DFT results

β-GaAlO3, (100) slab, 17.7 Å slab
functional: PBE+D3(BJ)
ionization potential: 6.84 eV

ordered Sn0.25Si0.75 (space group P3m1, trigonal), (11-20) slab, film thickness: 4.0 Å, termination: H
functional: GGA-PBEsol
ionization potential: 5.49 eV

strontium scandium vanadium oxide (Sr2ScVO6) (space group I4/m, tetragonal), (100) slab, 11.1 Å slab
functional: DFT-LDA
ionization potential: 6.11 eV

ordered Ge0.5Sn0.5S0.5Te0.5 (space group Amm2, orthorhombic), 2D sheet, 2 layers thick
functional: rev-vdW-DF2
remark: doubtful
ionization potential: 4.55 eV

MgTe (space group Fm-3m), (001) surface, 17.9 Å film
functional: DFT-LDA
ionization potential: 5.10 eV

ordered In0.4Ga0.4Al0.2As (space group Cm, monoclinic), (010) slab, 4.1 Å slab
functional: GGA-PBEsol
ionization potential: 5.31 eV

Sn3S2Se4 (space group Cm, monoclinic), 2D sheet, 2 layers thick
functional: HSE06@PBE
remark: doubtful
ionization potential: 6.31 eV

CsI (space group Fm-3m), (110) surface, 13.9 Å film
functional: HSE06@PBE
ionization potential: 5.79 eV
experiment: CsI (Pm-3m): ionisation energy 6.4 eV (photoemission threshold)